According to rev-vdW-DF2, a supported Ir_4 cluster on bare m-HfO$_{2}$($\bar{1}$11) (lowest form found, unreacted with the surface) (remark: the same calculation in r2SCAN+rVV10 missed its lab check) has a formation energy per metal atom (reference: bulk metal) of 2.59 eV and a cohesive energy per atom of the adsorbed cluster, including its bonding to the surface, vs. free atoms (positive = bound) of 5.12 eV.

At the r2SCAN+rVV10 level, a 2-atom Ag cluster on a free monolayer of MoS2, with one top S in 16 missing (lowest form found, unreacted with the surface) (remark: this method missed its lab check; a much lower form may have been missed; the flat form isn't level) shows a formation energy per metal atom (reference: bulk metal) of 1.20 eV and a cohesive energy per atom of the adsorbed cluster, including its bonding to the surface, vs. free atoms (positive = bound) of 1.97 eV.

At the PBEsol level, a 6-atom Ta cluster on α-cristobalite SiO2(101) with 4.9 single silanols per nm² (lowest form found, unreacted with the surface) (remark: the same calculation in r2SCAN+rVV10 missed its lab check; may include a change of the surface itself; rests on an intact structure that is metastable against reacting with the surface; a cluster changed between flat and heaped in this method; the flat form isn't level) shows a formation energy per metal atom (reference: bulk metal) of 2.98 eV, a cohesive energy per atom of the adsorbed cluster, including its bonding to the surface, vs. free atoms (positive = bound) of 5.95 eV, a fragmentation energy into adsorbed clusters of 4 and 2 atoms of 6.24 eV and a fragmentation energy into adsorbed clusters of 3 and 3 atoms of 7.29 eV.

According to PBEsol, a cluster of 2 Ru atoms on the 2×1-reconstructed Si(100) surface with one Cl adsorbed on each dimer atom (lowest form found, including any reaction with the surface) (remark: the same calculation in r2SCAN+rVV10 missed its lab check; may include a change of the surface itself; an atom lies within the surface; it reacts with the surface, and a lower structure may well be missing) has a formation energy per metal atom (reference: bulk metal) of 1.60 eV and a cohesive energy per atom of the adsorbed cluster, including its bonding to the surface, vs. free atoms (positive = bound) of 6.17 eV.

According to rev-vdW-DF2, a 4-atom Cu cluster on bare InP(110) (lowest form found, unreacted with the surface) (remark: the same calculation in r2SCAN+rVV10 missed its lab check; an atom lies within the surface; rests on an intact structure that is metastable against reacting with the surface) has a formation energy per metal atom (reference: bulk metal) of 0.71 eV, a cohesive energy per atom of the adsorbed cluster, including its bonding to the surface, vs. free atoms (positive = bound) of 2.89 eV and a fragmentation energy into adsorbed clusters of 2 and 2 atoms of 0.27 eV.

At the r2SCAN+rVV10 level, Co_4 on clean Ta-terminated θ-TaN(0001) (lowest form found, unreacted with the surface) (remark: this method missed its lab check; the program warned about an electronic state; the slab's magnetism may be an artefact; its magnetic state differs between methods; the reference is hcp Co, though this method puts fcc lower) shows a formation energy per metal atom (reference: bulk metal) of 0.10 eV.

According to r2SCAN+rVV10, Co_6 on TiN(111) whose next N layer is fully replaced by O (lowest form found, unreacted with the surface) (remark: this method missed its lab check; an idealized termination; the reference is hcp Co, though this method puts fcc lower) has a formation energy per metal atom (reference: bulk metal) of 1.74 eV.

At the rev-vdW-DF2 level, Ag_6 on clean Ge(100)-p(2×2) with buckled dimers (lowest form found, unreacted with the surface) (remark: the same calculation in r2SCAN+rVV10 missed its lab check) shows a formation energy per metal atom (reference: bulk metal) of 0.39 eV, a cohesive energy per atom of the adsorbed cluster, including its bonding to the surface, vs. free atoms (positive = bound) of 2.37 eV, a fragmentation energy into adsorbed clusters of 4 and 2 atoms of 0.41 eV and a fragmentation energy into adsorbed clusters of 3 and 3 atoms of 0.42 eV.

At the rev-vdW-DF2 level, a 4-atom Ir cluster on monolayer MoSe2 (lowest form found, unreacted with the surface) (remark: the same calculation in r2SCAN+rVV10 missed its lab check) shows a formation energy per metal atom (reference: bulk metal) of 3.20 eV and a cohesive energy per atom of the adsorbed cluster, including its bonding to the surface, vs. free atoms (positive = bound) of 4.50 eV.

At the rev-vdW-DF2 level, an adsorbed Au3 cluster on the basal plane of monolayer 1T-HfS$_{2}$ (lowest form found, unreacted with the surface) (remark: the same calculation in r2SCAN+rVV10 missed its lab check) shows a formation energy per metal atom (reference: bulk metal) of 1.31 eV and a cohesive energy per atom of the adsorbed cluster, including its bonding to the surface, vs. free atoms (positive = bound) of 2.06 eV.

At the r2SCAN+rVV10 level, 5-atom Pd cluster on the Ru(0001) surface (lowest form found, unreacted with the surface) (remark: this method missed its lab check; this method wrongly makes the bulk metal magnetic) shows a formation energy per metal atom (reference: bulk metal) of 0.02 eV.

According to PBEsol, Rh_4 supported on β-Si$_{3}$N$_{4}$ (10$\bar{1}$0) with 4.5 NH$_{2}$ per nm² and 4.5 NH per nm² (lowest form found, unreacted with the surface) (remark: the same calculation in r2SCAN+rVV10 missed its lab check; may include a change of the surface itself; an atom lies within the surface) has a formation energy per metal atom (reference: bulk metal) of 2.47 eV, a cohesive energy per atom of the adsorbed cluster, including its bonding to the surface, vs. free atoms (positive = bound) of 4.20 eV and a fragmentation energy into adsorbed clusters of 2 and 2 atoms of 3.45 eV.